Simulation summary

We ran DFT-r2SCAN on trigonal GaLaGe2 in P-3m1 and found that its imaginary part of the interband dielectric function at 0.5 eV is 46, its imaginary part of the interband dielectric function at 0.75 eV is 28, its imaginary part of the interband dielectric function at 1 eV is 38, its imaginary part of the interband dielectric function at 1.25 eV is 37, its imaginary part of the interband dielectric function at 1.5 eV is 27 and its imaginary part of the interband dielectric function at 2 eV is 17.

We ran DFT-r2SCAN on tetragonal CuPd3Ba2Ge4 in P-4m2 and found that its imaginary part of the interband dielectric function at 0.5 eV is 68, its imaginary part of the interband dielectric function at 0.75 eV is 46, its imaginary part of the interband dielectric function at 1 eV is 28, its imaginary part of the interband dielectric function at 1.25 eV is 20, its imaginary part of the interband dielectric function at 1.5 eV is 23 and its imaginary part of the interband dielectric function at 2 eV is 11.

We ran DFT-r2SCAN on monoclinic Zn4AuAg in C2/m and found that its imaginary part of the interband dielectric function at 3 eV is 10 and its imaginary part of the interband dielectric function at 5 eV is 3.0.

We ran DFT-r2SCAN on tetragonal Pd2SmGe2 in I4/mmm and found that its imaginary part of the interband dielectric function at 3 eV is 8.9 and its imaginary part of the interband dielectric function at 5 eV is 8.1.